According to r2SCAN meta-GGA, MgHfRuIr (space group F-43m) has a C11 of 304 GPa, a C12 of 128 GPa and a C44 of 88.3 GPa.